We ran r²SCAN+rVV10 on the etch step (*O)SiF3 + H2O(g) → *OH + SiF3(OH)(g) (H2O breaking the last Si-O back bond; once the site has reacted with 2 HF) on (101) α-cristobalite SiO2 bearing 4.9 NH2 groups per nm² (simulation box with 1.63 nm² in-plane area) (remark: not checked against measurements; the surface is metastable, as it has a lower form) and found that its adsorption energy E_ads before reaction (negative = exothermic) is -0.63 eV, its energy of the separated products relative to the separated reactants is 0.50 eV, its net energy change from separated reactants to separated products at the best site located is 0.29 eV and its energy of the adsorbed products relative to the separated reactants is -0.34 eV.